{"compound": "the gas-phase dissociative ionization e⁻ + GaMeI2 → GaMeI⁺ + I + 2 e⁻", "method": "CCSD(T)//ωB97X-D3(BJ)", "remark": "not checked against measurements", "0 K thermochemical limit for the reaction [eV]": 9.76}